Computed values

tetragonal Ca2AgInSe4 (I-42m) was studied in DFT (PBEsol), where its heat of formation equals -1.02 eV atom⁻¹.

Within OFR2, cubic ZrAuAl (F-43m) is found to have a volume per atom of 20.4 Å^3/atom.

cubic Ba6HfO8 (Fm-3m) was studied in HSE06 hybrid DFT, where its calculated E_gap equals 3.83 eV.

trigonal Ga3Al3TeSe2S3 (P31m) was studied in r2SCAN+D3(BJ) (remark: without LO-TO splitting), where its top zone-centre optical mode equals 427 1/cm.